Computed values

compound	space group	theory	result
La₂Zn₄Al₃Si	P4̄m2	r²SCAN	3p-projected electron count per Al site in the occupied bands 2.7; band center ε_3p − EF of occupied Al states -2.72 eV; 3p-projected electron count per Si site in the occupied bands 3.2; band center ε_3p − EF of occupied Si states -3.42 eV
AgPdGaO₄	Imma	r²SCAN	energy spacing of the two uppermost valence bands 0.06 eV